Calculated properties

tetragonal HfO₂
functional: r²SCAN
calculated band gap: 5.26 eV
lab value: HfO2 (monoclinic, P21/c): band gap 5.8 eV

LiZnPS₄ (No. 82), under biaxial strain of -3% in the (001) plane
functional: LDA
energy relative to the unstrained cell: 3.536 meV/atom
mean in-plane stress, positive in tension: -0.948 GPa

KNaH₄N₂ (No. 6)
functional: PET-OMat-S (machine-learned potential)
remark: without LO-TO splitting
highest zone-center phonon: 3385 cm-1

RuSe2 (Pnnm)
functional: TASK
calculated band gap: 0.85 eV
lab value: RuSe2 (Pa-3): band gap 0.9 eV

nickel titanium oxide Ni₂TiO₄ (No. 227), at p = 10 GPa
functional: rigid-ion Morse (force field)
volume: 10.0 Å³/atom

cadmium mercury telluride CdHg₃Te₄ (No. 115), +1.5% [100]/[001] shear strain
functional: PET-OMat-S (machine-learned potential)
remark: without LO-TO splitting
highest zone-center phonon: 136 cm-1

tantalum vanadium carbide Ta₄VC₅ (No. 12)
functional: PBEsol
density of states within about 0.2 eV of the Fermi level: 0.348 states/eV per atom

tetragonal SrSi₂, under biaxial strain of +3% in the (110) plane
functional: PBEsol
density of states within about 0.2 eV of the Fermi level: 0.331 states/eV per atom

Mg₂Pb intermetallic (No. 225), uniaxial strain ∥ [001]: +3%
functional: PBEsol
lowest optical phonon at the zone centre (negative if imaginary): 167.9 cm⁻¹

Nd2CoO4 (Fmmm)
functional: r²SCAN
remark: not the ground state
magnetic moment: 0.00 μB/atom

Ti6CN5 (P2/m), +1.6% biaxial strain in the (001) plane
functional: PBEsol
longest distance from N to its first shell of neighbours: 2.148 Å
strain normal to the (001) plane: -1.008 %

4H-BaRuO₃, under biaxial strain of +3% in the (0001) plane
functional: PBE
energy relative to the unstrained cell: 17.28 meV/atom
mean in-plane stress, positive in tension: 6.015 GPa